Calculated properties

crystal	system	method	remark	isotropic ³¹P hyperfine coupling a [MHz]	axial ³¹P hyperfine coupling b (A∥ = a + 2b) [MHz]
Ga1 P1	Pt on the Ga site, charge +1, spin 1, about Cs symmetry, nucleus: P with 1 Pt at 2.32 Å and 3 Ga at 2.37 to 2.41 Å, 2.32 Å from the atom with the most spin, mean of 2 alike	DD-PBE0 on HSE06 geometries	the ground state is unsure; the isotropic part lacks core polarization	51.5	28.5